NbCu2 (P6/mmm) was studied in MACE-MPA-0 (machine-learned potential), where its lowest optical phonon at the zone centre (negative if imaginary) equals 72.21 cm⁻¹. Within PET-OMat-S (machine-learned potential), ReNi7 (P-6m2) is found to have a lowest optical phonon at the zone centre (negative if imaginary) of 118.5 cm⁻¹. Within PET-OMat-S (machine-learned potential), Co8Fe2Nb (C2/m) is found to have a lowest optical phonon at the zone centre (negative if imaginary) of 120.9 cm⁻¹. Within MACE-MPA-0 (machine-learned potential), Ti3VC4 (Cmmm) is found to have a lowest optical phonon at the zone centre (negative if imaginary) of 186.3 cm⁻¹. Within MACE-MPA-0+D3(BJ) (machine-learned potential), BeMg3SeTe3 (Amm2) is found to have a lowest optical phonon at the zone centre (negative if imaginary) of 44.36 cm⁻¹. Cr5Te4 (I4/m) was studied in MACE-MPA-0 (machine-learned potential), where its lowest optical phonon at the zone centre (negative if imaginary) equals 71.56 cm⁻¹. Co4NiCu5 (P3m1) was studied in MACE-MPA-0 (machine-learned potential), where its lowest optical phonon at the zone centre (negative if imaginary) equals 35.59 cm⁻¹. Within GGA-PBEsol, CSc6 (P-31m) is found to have a lowest optical phonon at the zone centre (negative if imaginary) of 133.0 cm⁻¹. Within GGA-PBEsol, Au2CaSe4Si (I222) (remark: doubtful: it relaxed to a cell whose proportions differ from the given one's by over 8%) is found to have a lowest optical phonon at the zone centre (negative if imaginary) of 18.94 cm⁻¹, a mean electronic relative permittivity of 8.065 and a long-wavelength refractive index (mean over directions) of 2.840. Within PET-MAD-S 1.6 (machine-learned potential), Ag2Cs2HfS4 (C222) is found to have a lowest optical phonon at the zone centre (negative if imaginary) of 26.07 cm⁻¹. Within PBEsol+D3(BJ)-ATM, CO2 (P42/mnm) (at 2 GPa) is found to have a lowest optical phonon at the zone centre (negative if imaginary) of 119.6 cm⁻¹. Within SevenNet-0 (machine-learned potential), CoIr2Pd3 (R32) is found to have a lowest optical phonon at the zone centre (negative if imaginary) of 67.18 cm⁻¹. Within MACE-MPA-0 (machine-learned potential), B5N4P (I-4m2) (remark: doubtful: it relaxed to a cell whose proportions differ from the given one's by over 8%) is found to have a lowest optical phonon at the zone centre (negative if imaginary) of 238.5 cm⁻¹. ordered Mg0.75Hg0.25Se (Pmm2) was studied in SevenNet-l3i5 (machine-learned potential), where its lowest optical phonon at the zone centre (negative if imaginary) equals 35.37 cm⁻¹. Within GGA-PBEsol, Cu2CoAl4 (P4/mmm) is found to have a lowest optical phonon at the zone centre (negative if imaginary) of 131.9 cm⁻¹. Within GGA-PBEsol, KBiRu2O6 (P4/mmm) is found to have a lowest optical phonon at the zone centre (negative if imaginary) of -49.30 cm⁻¹. As2BaMnO8 (C2/m) was studied in MACE-MPA-0 (machine-learned potential), where its lowest optical phonon at the zone centre (negative if imaginary) equals 57.61 cm⁻¹. MoSn3S5Se3 (Cm) was studied in SevenNet-0 (machine-learned potential), where its lowest optical phonon at the zone centre (negative if imaginary) equals 36.59 cm⁻¹. BeHg3S2Te2 (R3m) was studied in SG4, where its lowest optical phonon at the zone centre (negative if imaginary) equals 13.14 cm⁻¹. Within HSE06 hybrid DFT, Hg2Te3Zn (I4/mmm) is found to have a lowest optical phonon at the zone centre (negative if imaginary) of -62.34 cm⁻¹. NbCrPt6 (P4/mmm) was studied in SevenNet-l3i5 (machine-learned potential), where its lowest optical phonon at the zone centre (negative if imaginary) equals 31.48 cm⁻¹. Co4MnPd4 (I4/mmm) was studied in r2SCAN meta-GGA, where its lowest optical phonon at the zone centre (negative if imaginary) equals 86.99 cm⁻¹. MgMoO4 (I41/a) was studied in GGA-PBEsol, where its lowest optical phonon at the zone centre (negative if imaginary) equals 116.4 cm⁻¹. ordered Sr2Cu2Te0.5S0.5Se2 (P-1) was studied in MACE-MPA-0 (machine-learned potential), where its lowest optical phonon at the zone centre (negative if imaginary) equals 45.04 cm⁻¹. Within GGA-PBEsol, CuAu-ordered In0.5Ga0.5P (-2.4% biaxial strain in the (001) plane) is found to have a lowest optical phonon at the zone centre (negative if imaginary) of 74.37 cm⁻¹. Ca2Co2Mg (Immm) was studied in r2SCAN meta-GGA (remark: doubtful: it relaxed to a cell whose proportions differ from the given one's by over 8%), where its lowest optical phonon at the zone centre (negative if imaginary) equals -358.0 cm⁻¹. Within SevenNet-0 (machine-learned potential), Zr6Ge2N (P-31m) is found to have a lowest optical phonon at the zone centre (negative if imaginary) of -69.21 cm⁻¹. Fe8Co3Pt2Ni3 (Amm2) was studied in PET-OMat-S (machine-learned potential), where its lowest optical phonon at the zone centre (negative if imaginary) equals 70.88 cm⁻¹. Ga2STi6 (Fm-3m) was studied in HSE06 hybrid DFT, where its lowest optical phonon at the zone centre (negative if imaginary) equals 133.7 cm⁻¹. HfMgTe2 (P63/mmc) was studied in GGA-PBEsol, where its lowest optical phonon at the zone centre (negative if imaginary) equals 44.82 cm⁻¹. high-temperature La2O6W was studied in GGA-PBEsol, where its lowest optical phonon at the zone centre (negative if imaginary) equals 42.66 cm⁻¹, its mean electronic relative permittivity equals 4.714 and its long-wavelength refractive index (mean over directions) equals 2.171. BiGa2FeO6 (R3) was studied in GGA-PBEsol (remark: not the ground state), where its lowest optical phonon at the zone centre (negative if imaginary) equals 117.7 cm⁻¹.